crystal & symmetry & method & free-carrier plasma energy without interband screening [eV] & minimum unscreened ħω_p over polarizations [eV] & lowest-energy plasmon [eV] & negative of the ratio of the real to the imaginary part of the permittivity at 633 nm & solar absorptance at zero transmittance [%] & VLT (10 nm film) [%] \\
\hline
Mg6RhGa12 & R-3 & DFT (r2SCAN) & 4.43 & 4.38 & 13.83 & 0.80 & 21 & 13 \\